DFT results

| Compound | Space group | System | Functional | Remark | Result |
|---|---|---|---|---|---|
| boron–technetium neutral-atom pair in isolation | - | lowest electronic state found, head-on collision, by centre-of-mass energy | scalar-relativistic r²SCAN | not checked against measurements | distance of closest approach (at 300 eV) 0.578 Å; distance of closest approach (at 1000 eV) 0.3797 Å; distance of closest approach (at 3000 eV) 0.2383 Å |
| a Si dangling bond (backed by three C) near the interface of SiO2 on 4H-SiC(11-20) | - | 0.8 Å into the 4H-SiC from interface 2, total charge 0, reaction: Si-H → H in one of that atom's back bonds | RPBE + transition-state theory with a kT/h prefactor | one path at one site in one model; an end point may not be fully relaxed; the same calculation in HSE06 missed its lab check | log10 of the zero-point-corrected forward rate per second (at 125 °C) -26.7; log10 of the zero-point-corrected forward rate per second (at 400 °C) -10.3 |
| In-Ga-Zn oxide (amorphous, 4:1:1 metal atomic ratio) | - | In atom (bonded to 6 O; 3.64 Å from the defect) at an O vacancy holding one H (charge +1; as H on metal; the missing O was bonded to 3 In and 1 Zn; nearest metals Zn at 1.9 Å, In at 2.1 Å, In at 2.2 Å, In at 2.4 Å and In at 3.6 Å) | HSE06 on r²SCAN geometries | such values missed their lab check, which had only other elements; a learned potential made the glass; the sign means little, as η is near 1 | quadrupole coupling C_Q of ¹¹⁵In 118 MHz |
| bare silicon (001) wafer surface, 2×1 reconstructed | - | reaction SnH4(g) → SnH3* + H* (dissociative adsorption; SnH3 goes to the Ge atom and H to the Si atom) at neighbouring atoms of two dimers in one row (bare Si and bare Ge), 2.36 nm² cell | r²SCAN+rVV10 | - | length of the new Sn-Ge bond in the product 2.68 Å; length of the new H-Si bond in the product 1.49 Å |
| gaseous Ru(CH3O)(EtCp) | - | - | ωB97X-D3(BJ) | - | dipole moment 1.55 D |
| cobalt–zirconium neutral-atom pair in isolation | - | lowest electronic state found, classical scattering by the repulsive part of the potential, by centre-of-mass energy | scalar-relativistic CCSD(T) | not checked against measurements; less sure, as one determinant describes the pair poorly | momentum-transfer cross section (at 100 eV) 3.55 Å²; momentum-transfer cross section (at 300 eV) 2.32 Å²; momentum-transfer cross section (at 1000 eV) 1.35 Å²; momentum-transfer cross section (at 3000 eV) 0.711 Å² |
| gas-phase ion-pair formation e⁻ + TaCl4(StBu) → TaCl4⁻ + StBu⁺ (rearranged) + e⁻ | - | - | r²SCAN-D4//ωB97X-D3(BJ) | not checked against measurements; a ground state's spin is unsure | thermochemical threshold energy at 0 K 7.33 eV |
| zinc–thallium neutral-atom pair in isolation | - | lowest electronic state found, head-on collision, by centre-of-mass energy | scalar-relativistic ωB97M-V | not checked against measurements | distance of closest approach (at 300 eV) 0.916 Å; distance of closest approach (at 1000 eV) 0.675 Å; distance of closest approach (at 3000 eV) 0.4975 Å |
| Co_n cluster (n = 6) adsorbed on a 1T-phase PtSe2 monolayer | - | - | r²SCAN+rVV10 | this method missed its lab check; reactions weren't searched for, so a lower one may exist | energy of a form that breaks surface bonds, relative to the lowest intact form -5.33 eV |
| InGaZnO4 in a low-density amorphous state at 4.75 g/cm³ | - | Ga atom (with a share of the trapped electrons; neighbours O at 1.84, 1.89 and 1.92 Å; nearest metal In at 2.62 Å; 3.68 Å from the defect) at interstitial H (charge -1; as a hydroxyl; nearest metals Ga at 2.4 Å, Zn at 2.5 Å, In at 2.5 Å, Zn at 3.0 Å and In at 3.0 Å) | r²SCAN | not checked against measurements; a learned potential made the glass; it may ionize in a larger cell; metals trap two of the electrons, and in HSE06 such forms are almost never as stable as charge +1; without the cell's charged background, about 0.2 eV higher per unit of positive charge; with the core hole its sign may differ | initial-state Ga 1s binding-energy shift (relative to its element's mean in the defect-free film) -0.30 eV; initial-state Ga 1s binding-energy shift (relative to the same atom without the defect) -0.64 eV |
| H:Si(110) surface | - | reaction GaCH3(g) + H* → GaH(CH3)* (insertion in a surface bond) at a surface Si atom, 1.25 nm² cell | HSE06-D3(BJ)//r²SCAN+rVV10 with a CCSD(T) cluster correction | not checked against measurements | adsorption energy before reaction (negative if bound) -0.40 eV; reaction energy (from the separated reactants to the product) -1.19 eV |
| Ge | - | substitutional tellurium atom, charge +2, no free-carrier scattering, 1e20 defects/cm³ | HSE06 (partly with r²SCAN force constants) + T-matrix and Boltzmann transport | the same calculation in r2SCAN missed its lab check on dopants that give free carriers; from a small supercell, whose images affect the defect strongly | lattice thermal conductivity at 300 K (free paths limited by boundaries to 20 nm) 7.35 W/(m K); lattice thermal conductivity at 300 K (free paths limited by boundaries to 100 nm) 14.8 W/(m K); lattice thermal conductivity at 300 K (free paths limited by boundaries to 1000 nm) 26.1 W/(m K) |
| Zn-Si co-doped wurtzite Al0.67Sc0.33N with 8.33% Zn and 8.33% Si on the cation sites | - | stress-free, one quasi-random Al24Sc16Si4Zn4N48 cell | r²SCAN+rVV10 | - | mean Born effective charge of Al (perpendicular to c) 2.67 e; mean Born effective charge of Al (along c) 2.77 e; mean Born effective charge of Sc (perpendicular to c) 3.02 e; mean Born effective charge of Sc (along c) 3.29 e; mean Born effective charge of Si (perpendicular to c) 3.21 e; mean Born effective charge of Si (along c) 3.43 e |
| gaseous IrMe3 | - | name: trimethyliridium | PBE0-D3(BJ)//ωB97X-D3(BJ) | not checked against measurements | vertical ionization energy 7.45 eV; adiabatic ionization energy 7.41 eV; adiabatic electron affinity 0.43 eV; anion vertical detachment energy 1.59 eV |
| ScRu3C | Pm-3m | - | RPBE | not checked against measurements | ballistic conductance per area (across the (001) plane) 0.636 ×10¹⁵ S/m²; ballistic conductance per area (across the (110) plane) 0.576 ×10¹⁵ S/m²; ballistic conductance per area (across the (111) plane) 0.583 ×10¹⁵ S/m²; ballistic conductance per area (mean over all planes) 0.596 ×10¹⁵ S/m² |
| N substituting for O, with H added, near the a-Al2O3/a-InGaZnO4 interface | - | 2.7 Å into the amorphous InGaZnO4 from interface 2 | HSE06 | one site in one model; includes a wider rearrangement of the stack; an unsure charge correction; its depth differs with its charge; not checked against measurements | binding energy (positive if bound) relative to a free H atom (charge +3 before and after) 4.30 eV; binding energy (positive if bound) relative to a free H atom (charge +2 before and after) 3.61 eV; binding energy (positive if bound) relative to a free H atom (Fermi level at the VBM of amorphous InGaZnO4) 5.50 eV; binding energy (positive if bound) relative to a free H atom (Fermi level at mid-gap of amorphous InGaZnO4) 4.30 eV |